First-principles data

When K2LiZnF6 in Fm-3m, #225 is calculated with DFT-r2SCAN, the spin-wave stiffness constant D is 482 meV Å² and the exchange stiffness A is 1.5 pJ/m. We ran DFT-r2SCAN on Hf6FeSi2 in P-62m, #189 and found that its spin-wave stiffness constant D is 388 meV Å² and its exchange stiffness A is 2.2 pJ/m. We ran DFT-r2SCAN on Cu3Ni4ZrO12 in Im-3, #204 and found that its spin-wave stiffness constant D is 363 meV Å² and its exchange stiffness A is 4.0 pJ/m. We ran DFT-r2SCAN on Ag4BiF10 in I4/m and found that its spin-wave stiffness constant D is 251 meV Å² and its exchange stiffness A is 1.5 pJ/m. We ran DFT-r2SCAN on Co2GaGe in P4/mmm, #123 and found that its spin-wave stiffness constant D is 956 meV Å² and its exchange stiffness A is 12 pJ/m. We ran DFT-r2SCAN on K8O4Br in C2/m and found that its spin-wave stiffness constant D is 93 meV Å² and its exchange stiffness A is 0.09 pJ/m. We ran DFT-r2SCAN on BiCr2GeO8 in Cmmm, #65 and found that its spin-wave stiffness constant D is 108 meV Å² and its exchange stiffness A is 1.7 pJ/m. When V4Mn3Fe in Pmmm, #47 is calculated with DFT-r2SCAN (remark: may be wrong, to judge by measurements), the spin-wave stiffness constant D is 12700 meV Å² and the exchange stiffness A is 69 pJ/m. We ran DFT-r2SCAN on Sr2YIrO6 in Fm-3m, #225 and found that its spin-wave stiffness constant D is 270 meV Å² and its exchange stiffness A is 1.6 pJ/m. When double perovskite Sr2MgReO6 is calculated with DFT-r2SCAN, the spin-wave stiffness constant D is 674 meV Å² and the exchange stiffness A is 2.2 pJ/m. We ran DFT-r2SCAN on Cs2ScV3F12 in R-3m, #166 and found that its spin-wave stiffness constant D is 19 meV Å². We ran DFT-r2SCAN on LaNi4Ag in F-43m, #216 and found that its spin-wave stiffness constant D is 655 meV Å² and its exchange stiffness A is 4.4 pJ/m. When KCr4O8 in I4/m is calculated with DFT-r2SCAN, the spin-wave stiffness constant D is 187 meV Å² and the exchange stiffness A is 4.8 pJ/m. When AlCrO4 in Cmmm, #65 is calculated with DFT-r2SCAN, the spin-wave stiffness constant D is 239 meV Å² and the exchange stiffness A is 1.8 pJ/m. When TaV2Co5 in I4/mmm, #139 is calculated with DFT-r2SCAN, the spin-wave stiffness constant D is 290 meV Å² and the exchange stiffness A is 9.6 pJ/m. When TiV3Ru4 in Pmmm is calculated with DFT-r2SCAN, the spin-wave stiffness constant D is 1330 meV Å² and the exchange stiffness A is 11 pJ/m. We ran DFT-r2SCAN on Mn3FeN4 in I-42m, #121 and found that its spin-wave stiffness constant D is 495 meV Å² and its exchange stiffness A is 16 pJ/m. We ran DFT-r2SCAN on Cs3Ag2ScF9 in P-3m1, #164 and found that its spin-wave stiffness constant D is 308 meV Å² and its exchange stiffness A is 0.46 pJ/m. We ran DFT-r2SCAN on Cu3FeS4 in I-42m, #121 and found that its spin-wave stiffness constant D is 966 meV Å² and its exchange stiffness A is 8.4 pJ/m. When TlNiO3 in Pnma is calculated with DFT-r2SCAN, the spin-wave stiffness constant D is 541 meV Å² and the exchange stiffness A is 4.0 pJ/m. When TiFe4P2 in P42/mnm is calculated with DFT-r2SCAN, the spin-wave stiffness constant D is 305 meV Å² and the exchange stiffness A is 13 pJ/m. When Ba2CaSbO6 in R-3, #148 is calculated with DFT-r2SCAN, the spin-wave stiffness constant D is 660 meV Å² and the exchange stiffness A is 1.7 pJ/m.